compound & symmetry & system & method & remark & result \\
\hline
SnBiSbTe$_4$ & P2/m & - & SG4 & - & effective mass of electrons 0.11 m₀ \\
Fe$_5$Pt (11$\bar{2}$0) surface & R$\bar{3}$m & 3.9 Å film & r²SCAN & not the ground state & average distance from each atom to its closest neighbor 2.404 Å; film thickness measured between the outermost atomic centers 2.131 Å; closest atom–atom distance 2.369 Å \\